LAK on r2SCAN geometries run on amorphous oxide of Ga and Zn in the atomic ratio 5:1, Ga atom (bonded to 4 O at 1.82 to 1.88 Å) (the lower in coupling of 2 such), quenched, defect-free, sample ID 1 (remark: such values missed their lab check; a learned potential made the glass) finished: ⁷¹Ga NMR quadrupolar coupling parameter C_Q = 11.4 MHz
r2SCAN + defect scattering theory run on Ru (P6_3/mmc), nitrogen interstitial finished: Δρ0,avg/c in the dilute limit = 4.81 μΩ cm per at.%, Δρ0,a/c in the dilute limit = 5.31 μΩ cm per at.%, dilute-limit defect resistivity per at.% for current along c = 3.80 μΩ cm per at.%
ωB97M-V/SMD//B3LYP-D4 run on third transition state in the aqueous cleavage of the Si-N bond of Si(NHSiH3)3-NH2 (a cluster model of silicon nitride) by F⁻, 3 further explicit waters, etchant at 1 mol/L, associative path; at this point: Si-N breaks finished: Si-N Wiberg bond order (bond to the leaving group) = 0.12, net atomic charge of the silicon centre from intrinsic atomic orbitals = 1.80 e, intrinsic atomic orbital (IAO) charge of the departing nitrogen = -0.84 e
harmonic transition-state theory on r2SCAN+rVV10//rev-vdW-DF2 run on reaction MoCp(CO)2(NO)* → MoCp(CO)2* + NO* on Mo(110) precovered with 11.4 H per nm², cell cross-section 1.75 nm^2 (remark: the same calculation in rev-vdW-DF2 missed its lab check on clean surfaces' barriers; only an estimate, as no saddle converged; may be too fast, as any rise to the separated fragments isn't counted) finished: log10 γ (reaction probability per gas-phase collision with the surface, no blocking by the layer, 300 °C) = 0.0
PBEsol run on MnP-type NiSi with Sn substituted on Si sites at the (110) twin boundary, solute coverage of one atom per 0.68 nm² (remark: not checked against measurements) finished: lowest segregation energy, referenced to a substitutional site in bulk NiSi (negative values favour segregation) = -0.10 eV
HSE06 run on α-quartz O2Si (P3_221), magnesium incorporated on the silicon sublattice adjacent to a hydrogen interstitial, charge 0, spin 1/2, about C1 symmetry, nucleus: O with 1 Si at 1.62 Å and 1 Mg at 1.87 Å, 2.61 Å from the atom with the most spin finished: ¹⁷O isotropic hyperfine coupling constant = -39.1 MHz, anisotropic part b of the ¹⁷O hyperfine interaction (A∥ = a_iso + 2b) = -73.0 MHz, CQ(¹⁷O) = -7.32 MHz, electric field gradient asymmetry parameter = 0.72, site spin magnetisation (Voronoi-cell integration) = 0.463 electrons, s contribution to the site's PAW-sphere spin magnetisation = 0.008 electrons
transition-state theory on r2SCAN+rVV10 run on free-standing graphene sheet with one Xe atom on it and a V6 pore (one missing hexagon) whose 6 edge atoms are replaced by O (remark: not checked against measurements; rough, by a factor of ten or more; no tunnelling) finished: log10 of the number of permeation-barrier crossings per pore per second from feed gas at 1 bar and 25 °C = -19.0, log₁₀ of the preexponential factor A in s⁻¹ for crossing the membrane, per opening, from gas at 25 °C and 1 bar = 5.3, log10 of the number of permeation-barrier crossings per pore per second from feed gas at 1 bar and 400 °C = -5.2, log₁₀ of the preexponential factor A in s⁻¹ for crossing the membrane, per opening, from gas at 400 °C and 1 bar = 5.5
transition-state theory on ωB97M-V//r2SCAN+rVV10 run on amorphous Si3N4 with 4.3 NH2 and 4.3 NH per nm², reaction N-H* + SiH2(NEt2)2 → N-SiH2(NEt2)* + HNEt2 (SiH2(NEt2)2 = bis(diethylamino)silane), 2.33 nm² cell, gas at 10 Pa (remark: r2SCAN+rVV10 missed its lab check on sticking probabilities; its edge-sharing tetrahedra may be unusually reactive; one patch of a glass that a learned potential made; the slab has a lower form) finished: Arrhenius activation energy Ea with the adsorbed state as initial state, T = 250 °C = 1.46 eV, decadic logarithm of the rate coefficient in s⁻¹ for reaction out of the adsorbed state at 250 °C = -2.6, log10 of the reverse rate constant in s⁻¹ at 250 °C = -3.7, log10 of the reaction probability at 250 °C = -12.7
r2SCAN+rVV10 run on lanthanum-doped Hf0.5Zr0.5O2 in the polar Pca2_1 phase, La on 6.25% of cation sites with compensating V_O on 1.56% of O sites, (001) growth plane, -3% biaxial strain, disorder represented by a single quasi-random Hf15Zr15La2O63 supercell finished: ρ = 8.417 g/cm^3, effective frequency of the polar phonons = 316 cm-1
transition-state theory on HSE06-D3(BJ)//r2SCAN+rVV10 run on H-covered Si0.5Ge0.5(001)-2×1, strained to the lattice of Si (−2.0%), reaction SiCl2(g) + H* → SiHCl2* (insertion in a surface bond) at a surface Si atom, 2.36 nm² cell (remark: not checked against measurements; one random arrangement of the alloy) finished: log10[k(800 °C)/s⁻¹], starting from the adsorbed state = 8.6, log10[k(1000 °C)/s⁻¹], starting from the adsorbed state = 9.2
r2SCAN run on gallium antimonide GaSb (F-43m), intrinsic-type stacking fault on the (111) plane, 10×10²⁰ h⁺/cm³ in the valence band finished: dilatation normal to the fault plane = 0.046 Å
r2SCAN+rVV10 run on freestanding (100)-oriented nonpolar Pbcn HfO2 thin film with a thickness of 6 cation layers, indexed in a 4.9 × 5.7 × 5.2 Å basis, double-sided H2O adsorption, 1 per side per 30 Å² cell (remark: not checked against measurements; sensitive to the arrangement of H; the k-mesh can miss a band edge) finished: Eea relative to the bulk conduction-band edge (mean of both sides) = 2.14 eV
r2SCAN run on amorphous In-Ga-Zn oxide (In:Ga:Zn = 1:3:6), Zn atom (bonded to 5 O at 2.01 to 2.16 Å) (the higher in coupling of 2 such), defect-free, quenched sample 4 (remark: such values missed their lab check; a learned potential made the glass) finished: C_Q(⁶⁷Zn) = 16.7 MHz, quadrupolar asymmetry parameter ηQ = 0.83
PBE0-D3(BJ)/SMD//B3LYP-D4 run on aqueous oxidation of the Si-Si bond of Si(OH)-Si at a corner of a ten-atom cage cut from silicon and capped with H, as on a (111) face (a cluster model of silicon) by HO2⁻, 3 additional explicit water molecules, 1 M etchant, stepwise oxidation (remark: this method missed its lab check) finished: G_rel of the reactant complex (RC) at 25 °C, with the infinitely separated reactants set to zero = -14.4 kJ mol⁻¹, ΔG_TS1 relative to the sum of the isolated reactants (Si–O bond making, T = 25 °C) = 29.9 kJ mol⁻¹, Gibbs free energy of the intermediate (adduct) relative to the separated reactants at 25 °C = 7.9 kJ mol⁻¹, Gibbs free energy change from the separate reactants to transition state 2 (Si–O bond formation, Si–Si and O–O bond rupture, H transfer) at 25 °C = 12.8 kJ mol⁻¹, Gibbs energy ΔG of the post-reactive complex relative to the reactants at infinite separation (25 °C) = -486.7 kJ mol⁻¹
LAK run on scandium osmium boride ScOsB2 (Pnma), r²SCAN meta-GGA geometry, axes labelled c, a, b from longest to shortest finished: Sharvin conductance per unit area through the (001) plane = 0.228 ×10¹⁵ S/m², Sharvin conductance per unit area through the (100) plane = 0.250 ×10¹⁵ S/m², Sharvin conductance per unit area through the (010) plane = 0.230 ×10¹⁵ S/m², Sharvin conductance per unit area through the (110) plane = 0.246 ×10¹⁵ S/m², Sharvin conductance per unit area through the (101) plane = 0.235 ×10¹⁵ S/m², Sharvin conductance per unit area through the (011) plane = 0.225 ×10¹⁵ S/m²
r2SCAN on HSE06 geometries run on sinoite (N2OSi2), nitrogen on the oxygen site, charge state 0, total spin 1/2, point group approx. Cs finished: total spin-up minus spin-down population of the N atoms = 0.98 electrons, total spin-up minus spin-down population of the O atoms = 0.01 electrons, total spin-up minus spin-down population of the Si atoms = 0.00 electrons
r2SCAN-D4//ωB97X-D3(BJ) run on reaction CHFCl(g) → CHF(g) + Cl(g) (remark: not checked against measurements) finished: 0 K bond dissociation energy = 3.77 eV
harmonic transition-state theory on rev-vdW-DF2 run on the reaction SiBrI2* → SiBrI* + I* on Si-terminated tetragonal MoSi2(112) (remark: this method missed its lab check on barriers; the surface itself rearranges) finished: log10 kf(200 °C) in s⁻¹ = 9.1, log10 kf(300 °C) in s⁻¹ = 9.7, log10 kf(400 °C) in s⁻¹ = 10.2, common logarithm of the rate constant of the back reaction in s⁻¹ per site, at 300 °C and unit coverages = 5.6
a collision-limit estimate on CCSD(T)//PBE0-D3(BJ) run on the gas-phase reaction BH2(NEtMe) → BH2 + NEtMe (remark: not checked against measurements) finished: log10 of an upper bound on the high-pressure rate constant in s⁻¹ at 200 °C = -41.5, log10 of an upper bound on the high-pressure rate constant in s⁻¹ at 300 °C = -30.9, log10 of an upper bound on the high-pressure rate constant in s⁻¹ at 400 °C = -23.4
RPBE//rev-vdW-DF2 run on Al(N(CH3)2)2Cp adsorbed on Al-terminated γ-TiAl(110) (remark: the same calculation in rev-vdW-DF2 missed its lab check) finished: formation energy referenced to the free CpAl(N(CH3)2)2 molecule = -0.76 eV, ΔEf [Al(s), CH4(g), NH3(g), H2(g) reference] = 10.20 eV
r2SCAN run on H interstitial in amorphous In-Ga-Zn-O (In:Ga:Zn = 4:2:3), charge -1, hydroxyl O bonded to In at 2.14, 2.18 and 2.22 Å, next O at 1.48 Å from H (remark: a learned potential made the glass; this method's wavenumbers just missed their lab check) finished: O-H stretching mode frequency (harmonic) = 2603 cm-1, O–H distance = 1.020 Å, Bader charge of the hydrogen atom = 0.64 e
r2SCAN+rVV10 run on Al-doped ferroelectric orthorhombic HfO2 (Pca2_1) with 12.5% of the cations substituted, the dopants clustered on neighboring sites and charge-compensating vacancies on 3.12% of the O sites, shift-across path via Pbcm (O crosses the cation planes), homogeneous reversal, Hf28Al4O62 cell, zero stress finished: mean anion shift relative to the cation sublattice = 0.852 Å, mean effective charge of an anion over its switching displacement = -2.04 e
transition-state theory on rev-vdW-DF2//r2SCAN+rVV10 run on clean (110) facet of W, reaction [C2H6N]* + HfI4 → I* + [C2H6N]HfI3 at a full inhibitor layer of bis(dimethylamino)dimethylsilane (bound by SiMe2(NMe2)2 → SiC4H12N* + C2H6N*; 1.3 per nm²), lateral cell area 1.48 nm², under 10 Pa of gas (remark: not checked against measurements; an unconfirmed saddle; with estimated vibrations) finished: log10 of the net rate per site in s⁻¹ at 150 °C, ignoring competing reactions = -5.8, log10 of the net rate per site in s⁻¹ at 250 °C, ignoring competing reactions = -4.9, log10 of the net rate per site in s⁻¹ at 350 °C, ignoring competing reactions = -4.3
transition-state theory on HSE06-D3(BJ)//r2SCAN+rVV10 run on (2×1)-reconstructed Si(100) carrying one F on every dimer atom, etch step (*Si)2(*SiF)GeF + HF(g) → (*Si)(*SiF)GeF2 + *SiH (HF breaking the Ge-Si back bond; Ge in place of the reacting Si atom), 1.18 nm^2 surface supercell (remark: r2SCAN+rVV10 missed its lab check on barriers) finished: base-10 logarithm of the forward rate per unoccupied site in s⁻¹, from the gas at 1 Torr, 25 °C = -21.4, base-10 logarithm of the forward rate per unoccupied site in s⁻¹, from the gas at 1 Torr, 250 °C = -10.9, base-10 logarithm of the forward rate per unoccupied site in s⁻¹, from the gas at 1 Torr, 600 °C = -5.3, log10 of the kinetic constant in s⁻¹ for the adsorbed molecule passing over the barrier at 25 °C = -18.5, log10 of the kinetic constant in s⁻¹ for the adsorbed molecule passing over the barrier at 250 °C = -5.1, log10 of the kinetic constant in s⁻¹ for the adsorbed molecule passing over the barrier at 600 °C = 2.0
r2SCAN ΔSCF run on amorphous In-Ga-Zn-O (In:Ga:Zn = 10:1:1), O atom (of a hydroxyl; neighbours Ga at 1.99 Å (which has 5 O), In at 2.23 Å (4 O), In at 2.33 Å (6 O); H at 1.033 Å; 1.03 Å from the defect) at an O vacancy holding two H (charge +2; as one H on metal and a hydroxyl; the missing O was bonded to 3 In and 1 Zn; nearest metals In at 1.9 Å, In at 2.3 Å, Zn at 2.6 Å, In at 2.8 Å and In at 3.4 Å) (remark: a learned potential made the glass; without the cell's charged background, about 0.2 eV higher per unit of positive charge) finished: O 1s chemical shift in binding energy, referenced to the average of all O sites in the defect-free film = 1.29 eV
r2SCAN ΔSCF on r2SCAN+rVV10 geometries run on Ge(100)-p(2×2) (clean, buckled dimers), C atom (in C5MoO5; bonded to O and Mo; one of 5 alike) of reacted Mo(CO)6 (split into C5MoO5 (on Ge) and CO (on Ge)), θ = 0.78 nm⁻² (remark: not checked against measurements; other products may be lower; less sure, as electrons probably drifted into a level that the hole pulls down) finished: core-level C 1s binding-energy shift (relative to C bonded to O and Mo in gaseous hexacarbonylmolybdenum) = -2.09 eV, final-state (screening) part of the C 1s shift (relative to C bonded to O and Mo in gaseous hexacarbonylmolybdenum) = -2.04 eV
r2SCAN + harmonic transition-state theory on rescaled RPBE geometries and vibrations run on Co (P6_3/mmc), hydrogen hopping between interstitial positions, ferromagnetic, no tunneling, in the fastest direction, nearly isotropic, under 1 bar of H2, as if the solution stayed dilute and no compound formed (remark: the same calculation in RPBE missed its lab check on activation energies; this functional tends to overestimate metals' moments) finished: base-10 logarithm of the permeability in atoms per meter per second at 100 °C = 9.2, base-10 logarithm of the permeability in atoms per meter per second at 400 °C = 13.8, base-10 logarithm of the permeability in atoms per meter per second at 800 °C = 15.9
LAK on r2SCAN geometries run on Si-site-doped SiGe (F-43m) with 3.7×10²⁰ In atoms per cm³ (1.56% of that sublattice), ordered-alloy model without spin-orbit coupling, periodic arrangement of neutral dopant atoms, undoped bulk r2SCAN cell dimensions (remark: the same calculation in HSE06 missed its lab check) finished: hole optical effective mass = 0.347 m_e, unscreened plasma frequency = 1.21 eV
transition-state theory on rev-vdW-DF2//r2SCAN+rVV10 run on Re(0001) with 3.8 Cl/nm² on the terrace, etch step *ReCl4 + *Cl → ReCl5(g) (the Re is an adatom, and takes Cl from the terrace), 1.05 nm^2 surface supercell (remark: not checked against measurements; a higher saddle may lie on the way; the products lie above the transition state) finished: log10(k/s⁻¹) for barrier crossing at 25 °C = 2.4, log10(k/s⁻¹) for barrier crossing at 250 °C = 6.8, log10(k/s⁻¹) for barrier crossing at 600 °C = 9.1
r2SCAN ΔSCF on r2SCAN+rVV10 geometries run on uncovered (111) face of rhodium, surface Rh atom (bonded to 9 Rh, and to C of the adsorbate; 0.1 Å above the adsorbate-free surface's top heavy atom; one of 3 alike) beside reacted Co(CO)3(NO) (split into C2CoNO3 (on Rh) and CO (on Rh)), θ = 1.01 nm⁻² (remark: its lab check passed, but had no case like this; other products may be lower) finished: binding energy of the Rh 3d5/2 photoemission line (zero at the Fermi level, calibrated using one measured line) = 306.91 eV, Rh 3d5/2 BE shift from the substrate signal = -0.31 eV, initial-state part of BE(Rh 3d5/2) − BE(substrate Rh 3d5/2) = -0.44 eV, relaxation contribution to the Rh 3d5/2 chemical shift with respect to the substrate peak = 0.13 eV
r2SCAN+rVV10 run on porous carbon-doped oxide (SiCOH) with a methyl-to-silicon ratio of 2:3 (Si27C18O45H54 supercell), reaction Si-O + H2O → Si-OH + H-O of one molecule with one Si-O bond, transition state of the reaction at one 1.61 Å bond chosen for a low-energy saddle point, where the Si under attack has 4 O neighbours and the leaving O has 2 Si, its other bond lying at 133° to this one (remark: the glass is a bond-switching model) finished: Bader charge on Si at the site of attack = 3.26 e, partial charge (Bader) on the leaving O = -1.56 e, QTAIM charge of the molecule's O atom = -1.40 e, Bader charge on the transferred H atom = 0.67 e
DD-PBE0 on HSE06 geometries run on wurtzite ZnO (P63mc), Sn on Zn's site, charge +1, spin 1/2, about C3v symmetry, nucleus: Zn with 4 O at 1.94 to 2.05 Å, 3.29 Å from the atom with the most spin, mean of 3 alike (remark: probably depends on the cell's size) finished: ⁶⁷Zn quadrupolar coupling constant CQ = 18.0 MHz, site spin magnetisation (Voronoi-cell integration) = 0.010 electrons